Calculated properties

compound & space group & case & functional & remark & computed band gap Eg [eV] & measured \\
\hline
F₅HfK & Immm & - & PBEsol & - & 6.80 & - \\
Ba₃MoO₆ & C2/m & +0.75% equibiaxial strain in (001) & HISS+SOC & - & 4.05 & - \\
HgZn3Se2Te2 & R3m & +2% uniaxial strain along [1-100], other dimensions held & CAM-B3LYP+SOC & - & 2.40 & - \\
O₃TiZn & Pnma & lattice fixed to that of ZnZrO₃ & HSE06 & doubtful: a control may not isolate what it is meant to, or may not be quite as described & 3.63 & unstrained O3TiZn (R-3): band gap = 3.1 eV \\
ordered In₀.₂₅Ga₀.₇₅Te₀.₅S₀.₅ & P3m1 & at 1.5 GPa & HSE06+D3(BJ) & - & 0.69 & - \\
NaLaVO4 & P4/nmm & -2.25% uniaxial strain along [001], other dimensions held & HSE12 & not the ground state & 3.25 & - \\
Na₂RaSe₄Sn & I-42m & - & RS-DDH & - & 3.18 & - \\
W2IrCo & I4/mmm & - & SCAN & - & 0.00 & - \\
Cu₂LuMg & Fm-3m & - & r²SCAN & - & 0.00 & - \\
wulfenite (MoO₄Pb) & - & - & evGW@r²SCAN & - & 4.96 & - \\
ordered PtI₀.₇₅Br₁.₂₅ & P1 & - & LC-ωPBE & - & 7.29 & - \\
AlIr₂SrTa & I-4m2 & lattice fixed to that of SrHfIr₂Al & HSE06 & - & 0.00 & - \\
BaO2 & Cmcm & - & MGGAC & - & 3.32 & - \\
ordered Hf₀.₂₅Ti₀.₇₅C & Cmmm & lattice fixed to that of NbTi₃C₄ & HSE06 & - & 0.00 & - \\
Ba₃SSe₂ & Immm & - & revM06 & - & 4.23 & - \\
FeNiSi2 & P4/mmm & - & HSE06 & - & 0.00 & - \\
Al₃Mo₂ & Fdd2 & lattice fixed to that of Nb₂Al₃ & LDA & - & 0.00 & - \\
Cu2CdHfS2Se2 & Fmm2 & - & HISS & - & 2.63 & - \\
ordered Mg₀.₅Zn₀.₅In₂O₄ & F-43m & - & r²SCANh+SOC & - & 3.05 & - \\
AlN & P6₃/mmc & - & HSE06 & - & 6.32 & AlN (2H, P63mc): band gap = 6.2 eV (300 K) \\
Ba₃InO & Pm-3m & - & SCAN & - & 0.00 & - \\
Al₂CaTe₄ & Cccm & - & HSE06 & - & 2.12 & - \\
Al₅As₃GaSb₃ & P3m1 & - & ωB97X & - & 4.69 & - \\
ordered GaAs₀.₆₂₅Sb₀.₃₇₅ & R3m & - & HISS & - & 0.45 & - \\
AgCu2PSe4 & I-42m & - & HSE06 & - & 1.25 & - \\
Ga₂IrLuRu & I-4m2 & - & HSE06 & - & 0.00 & - \\
beta-cristobalite O₂Si & I-42d & +3% equibiaxial strain in (110) & LMBJ & - & 9.19 & unstrained O2Si (amorphous, fused silica): band gap = 9.0 eV (298 K) \\
ordered Mg₀.₅Cd₀.₅Cl & C2/m & - & LDA & - & 0.28 & - \\
InN₆Y₅ & P2/m & +0.8% equibiaxial strain in (010) & HSE06 & - & 1.62 & - \\
ordered PbSnSeTe₀.₅S₀.₅ & Cm & -1.6% [010] uniaxial strain & r²SCAN & doubtful: the cells may differ in a second way, such as a distortion that only some of them made, so their differences needn't come from the stated change & 0.43 & - \\
Cd3SnS3Te & R3m & - & HSE06 & - & 1.98 & - \\
TaNb3Au2 & Amm2 & on the lattice of TaMo3Au2 & HSE06 & - & 0.00 & - \\